{"compound": "carbon-doped HfO₂ in the polar Pca2_1 phase, C on 6.25% of cation sites", "system": "stress-free, one quasi-random Hf30C2O64 cell", "method": "GGA-PBEsol", "remark": "not checked against measurements", "VRH bulk modulus [GPa]": 202, "shear modulus (Voigt–Reuss–Hill average) [GPa]": 98}
{"compound": "La,Y-codoped t-HfO₂ (P42/nmc) with 6.25% La and 6.25% Y on the cation sublattice and 3.12% of O sites vacant for charge compensation", "system": "stress-free, one quasi-random Hf28La2Y2O62 cell", "method": "r2SCAN+rVV10", "remark": "not checked against measurements; the tetragonal cell is distorted, and is tetragonal only on average", "VRH bulk modulus [GPa]": 200, "shear modulus (Voigt–Reuss–Hill average) [GPa]": 75}
{"compound": "polar Pca2₁ phase of HfO₂ with 6.25 cat.% Ba and 6.25 cat.% Mo", "system": "stress-free, one quasi-random Hf28Ba2Mo2O64 cell", "method": "LDA", "remark": "not checked against measurements; uncertain, as one strain is very soft", "VRH bulk modulus [GPa]": 204, "shear modulus (Voigt–Reuss–Hill average) [GPa]": 96}
{"compound": "polar orthorhombic (Pca21) ZrO2 with Co on 6.25% of the cation sites and compensating vacancies on 3.12% of the O sites", "system": "stress-free, one quasi-random Zr30Co2O62 cell", "method": "r2SCAN+rVV10", "remark": "not checked against measurements", "VRH bulk modulus [GPa]": 196, "shear modulus (Voigt–Reuss–Hill average) [GPa]": 94}
{"compound": "polar Pca2₁ phase of ZrO₂ with 3.12 cat.% Ca and 6.25 cat.% Ta", "system": "stress-free, one quasi-random Zr29Ta2CaO64 cell", "method": "GGA-PBEsol", "remark": "not checked against measurements", "VRH bulk modulus [GPa]": 203, "shear modulus (Voigt–Reuss–Hill average) [GPa]": 102}
{"compound": "polar orthorhombic (Pca2_1) Hf₀.₅Zr₀.₅O₂, Al on 3.12% of cation sites, Y on 3.12% of cation sites, compensating O vacancies on 1.56% of O sites", "system": "stress-free, one quasi-random Hf15Zr15AlYO63 cell", "method": "r²SCAN", "remark": "not checked against measurements", "VRH bulk modulus [GPa]": 199, "shear modulus (Voigt–Reuss–Hill average) [GPa]": 100}
{"compound": "polar orthorhombic (Pca21) ZrO₂ with Tm on 12.5% of the cation sites and compensating vacancies on 3.12% of the O sites", "system": "stress-free, one quasi-random Zr28Tm4O62 cell", "method": "r²SCAN", "remark": "not checked against measurements; the polar phase is strongly distorted", "VRH bulk modulus [GPa]": 201, "shear modulus (Voigt–Reuss–Hill average) [GPa]": 79}
{"compound": "polar Pca2₁ phase of Hf₀.₅Zr₀.₅O₂ with 12.5 cat.% La and 12.5 cat.% Nb", "system": "stress-free, one quasi-random Hf12Zr12La4Nb4O64 cell", "method": "r2SCAN+rVV10", "remark": "not checked against measurements; uncertain, as one strain is very soft", "VRH bulk modulus [GPa]": 135, "shear modulus (Voigt–Reuss–Hill average) [GPa]": 84}
{"compound": "polar o-phase HfO₂ with Ce on 12.5% of cation sites, the dopants occupying neighbouring cation planes one after another, perpendicular to the Pca2_1 c axis", "system": "stress-free, Hf28Ce4O64 cell", "method": "HSE", "remark": "not checked against measurements", "VRH bulk modulus [GPa]": 213, "shear modulus (Voigt–Reuss–Hill average) [GPa]": 107}
{"compound": "Hf₀.₅Zr₀.₅O₂, tetragonal, S.G. P42/nmc, cation sites 6.25% Gd and 6.25% Ta", "system": "stress-free, one quasi-random Hf14Zr14Gd2Ta2O64 cell", "method": "r2SCAN+rVV10", "remark": "not checked against measurements", "VRH bulk modulus [GPa]": 180, "shear modulus (Voigt–Reuss–Hill average) [GPa]": 58}
{"compound": "polar orthorhombic (Pca21) ZrO2 with Si on 12.5% of the cation sites, with the dopants filling adjacent cation planes in turn, normal to the polar phase's a axis", "system": "stress-free, Zr28Si4O64 cell", "method": "GGA-PBEsol", "remark": "not checked against measurements", "VRH bulk modulus [GPa]": 203, "shear modulus (Voigt–Reuss–Hill average) [GPa]": 88}
{"compound": "Pca2₁ HfO₂ with 3.12% Sc on cation sites and 1.56% F on anion sites", "system": "stress-free, one quasi-random Hf31ScO63F cell", "method": "LDA", "remark": "not checked against measurements", "VRH bulk modulus [GPa]": 237, "shear modulus (Voigt–Reuss–Hill average) [GPa]": 119}
{"compound": "polar orthorhombic (Pca21) ZrO2 with Zn on 3.12% of the cation sites and W on 3.12% of the cation sites", "system": "stress-free, one quasi-random Zr30ZnWO64 cell", "method": "r2SCAN+rVV10", "remark": "not checked against measurements", "VRH bulk modulus [GPa]": 197, "shear modulus (Voigt–Reuss–Hill average) [GPa]": 103}
{"compound": "polar orthorhombic (Pca21) ZrO₂ with Pr on 6.25% of the cation sites and compensating vacancies on 1.56% of the O sites", "system": "stress-free, one quasi-random Zr30Pr2O63 cell", "method": "LDA", "remark": "not checked against measurements", "VRH bulk modulus [GPa]": 211, "shear modulus (Voigt–Reuss–Hill average) [GPa]": 98}
{"compound": "polar orthorhombic (Pca2_1) Hf₀.₅Zr₀.₅O₂, Y on 6.25% of cation sites, Ti on 3.12% of cation sites, compensating O vacancies on 1.56% of O sites", "system": "stress-free, one quasi-random Zr15Hf14Y2TiO63 cell", "method": "LDA", "remark": "not checked against measurements", "VRH bulk modulus [GPa]": 227, "shear modulus (Voigt–Reuss–Hill average) [GPa]": 104}
{"compound": "Nd-substituted m-phase HfO₂ (P21/c) with a Nd cation fraction of 18.8% and a compensating O-vacancy fraction of 4.69%", "system": "stress-free, one quasi-random Hf26Nd6O61 cell", "method": "r2SCAN+rVV10", "remark": "not checked against measurements", "VRH bulk modulus [GPa]": 164, "shear modulus (Voigt–Reuss–Hill average) [GPa]": 79}
{"compound": "polar orthorhombic (Pca21) ZrO₂ with Dy on 6.25% of the cation sites and compensating vacancies on 1.56% of the O sites", "system": "stress-free, one quasi-random Zr30Dy2O63 cell", "method": "r²SCAN", "remark": "not checked against measurements", "VRH bulk modulus [GPa]": 200, "shear modulus (Voigt–Reuss–Hill average) [GPa]": 97}
{"compound": "polar orthorhombic (Pca21) HfO₂ with N on 6.25% of the anion sites and compensating vacancies on 3.12% of the O sites", "system": "stress-free, Hf32O58N4 cell", "method": "HSE", "remark": "not checked against measurements", "VRH bulk modulus [GPa]": 220, "shear modulus (Voigt–Reuss–Hill average) [GPa]": 108}
{"compound": "polar orthorhombic (Pca21) ZrO2 with Sc on 3.12% of the cation sites and Ta on 3.12% of the cation sites", "system": "stress-free, one quasi-random Zr30ScTaO64 cell", "method": "LDA", "remark": "not checked against measurements", "VRH bulk modulus [GPa]": 224, "shear modulus (Voigt–Reuss–Hill average) [GPa]": 110}
{"compound": "tetragonal polymorph of HfO₂ (P42/nmc) with tin replacing 12.5% of the host cations", "system": "stress-free, one quasi-random Hf28Sn4O64 cell", "method": "r2SCAN+rVV10", "remark": "not checked against measurements; the tetragonal cell is distorted, and is tetragonal only on average", "VRH bulk modulus [GPa]": 190, "shear modulus (Voigt–Reuss–Hill average) [GPa]": 62}
{"compound": "polar orthorhombic (Pca21) HfO2 with Ce on 6.25% of the cation sites", "system": "stress-free, one quasi-random Hf30Ce2O64 cell", "method": "GGA-PBEsol", "remark": "not checked against measurements", "VRH bulk modulus [GPa]": 217, "shear modulus (Voigt–Reuss–Hill average) [GPa]": 108}
{"compound": "tin-doped ZrO₂ in the polar Pca2_1 phase, Sn on 12.5% of cation sites", "system": "stress-free, one quasi-random Zr28Sn4O64 cell", "method": "r2SCAN+rVV10", "remark": "not checked against measurements", "VRH bulk modulus [GPa]": 164, "shear modulus (Voigt–Reuss–Hill average) [GPa]": 101}
{"compound": "polar orthorhombic (Pca21) ZrO2 with La on 12.5% of the cation sites, Si on 6.25% of the cation sites and compensating vacancies on 3.12% of the O sites", "system": "stress-free, one quasi-random Zr26La4Si2O62 cell", "method": "r2SCAN+rVV10", "remark": "not checked against measurements; the polar phase is strongly distorted", "VRH bulk modulus [GPa]": 172, "shear modulus (Voigt–Reuss–Hill average) [GPa]": 71}
{"compound": "Pca2₁ HfO₂ with 3.12% La on cation sites and 1.56% F on anion sites", "system": "stress-free, one quasi-random Hf31LaO63F cell", "method": "GGA-PBEsol", "remark": "not checked against measurements", "VRH bulk modulus [GPa]": 215, "shear modulus (Voigt–Reuss–Hill average) [GPa]": 109}
{"compound": "polar orthorhombic (Pca21) Hf₀.₅Zr₀.₅O₂ with B on 6.25% of the cation sites and compensating vacancies on 1.56% of the O sites", "system": "stress-free, one quasi-random Hf15Zr15B2O63 cell", "method": "r2SCAN+rVV10", "remark": "not checked against measurements; uncertain, as one strain is very soft", "VRH bulk modulus [GPa]": 200, "shear modulus (Voigt–Reuss–Hill average) [GPa]": 92}
{"compound": "polar orthorhombic (Pca21) HfO₂ with Ni on 6.25% of the cation sites and compensating vacancies on 3.12% of the O sites", "system": "stress-free, one quasi-random Hf30Ni2O62 cell", "method": "GGA-PBEsol", "remark": "not checked against measurements", "VRH bulk modulus [GPa]": 208, "shear modulus (Voigt–Reuss–Hill average) [GPa]": 97}
{"compound": "Fe-substituted m-phase Hf₀.₅Zr₀.₅O₂ (P21/c) with a Fe cation fraction of 12.5% and a compensating O-vacancy fraction of 3.12%", "system": "stress-free, one quasi-random Hf14Zr14Fe4O62 cell", "method": "r2SCAN+rVV10", "remark": "not checked against measurements", "VRH bulk modulus [GPa]": 199, "shear modulus (Voigt–Reuss–Hill average) [GPa]": 87}
{"compound": "polar orthorhombic (Pca21) Hf₀.₅Zr₀.₅O₂ with Mn on 6.25% of the cation sites and compensating vacancies on 3.12% of the O sites", "system": "stress-free, one quasi-random Hf15Zr15Mn2O62 cell", "method": "GGA-PBEsol", "remark": "not checked against measurements", "VRH bulk modulus [GPa]": 199, "shear modulus (Voigt–Reuss–Hill average) [GPa]": 93}
{"compound": "tetragonal polymorph of Hf₀.₅Zr₀.₅O₂ (P42/nmc) with titanium replacing 37.5% of the host cations", "system": "stress-free, one quasi-random Ti12Hf10Zr10O64 cell", "method": "r2SCAN+rVV10", "remark": "not checked against measurements; the tetragonal cell is distorted, and is tetragonal only on average", "VRH bulk modulus [GPa]": 186, "shear modulus (Voigt–Reuss–Hill average) [GPa]": 52}
{"compound": "polar orthorhombic (Pca21) ZrO2 with Ga on 3.12% of the cation sites and Nb on 3.12% of the cation sites", "system": "stress-free, one quasi-random Zr30GaNbO64 cell", "method": "GGA-PBEsol", "remark": "not checked against measurements", "VRH bulk modulus [GPa]": 198, "shear modulus (Voigt–Reuss–Hill average) [GPa]": 99}
{"compound": "polar orthorhombic (Pca21) HfO2 with Sn on 3.12% of the cation sites and uncompensated vacancies on 1.56% of the O sites", "system": "stress-free, one quasi-random Hf31SnO63 cell", "method": "r2SCAN+rVV10", "remark": "not checked against measurements", "VRH bulk modulus [GPa]": 214, "shear modulus (Voigt–Reuss–Hill average) [GPa]": 114}
{"compound": "polar orthorhombic (Pca21) HfO2 with Si on 3.12% of the cation sites and Ti on 3.12% of the cation sites", "system": "stress-free, one quasi-random Hf30SiTiO64 cell", "method": "r²SCAN", "remark": "not checked against measurements", "VRH bulk modulus [GPa]": 182, "shear modulus (Voigt–Reuss–Hill average) [GPa]": 99}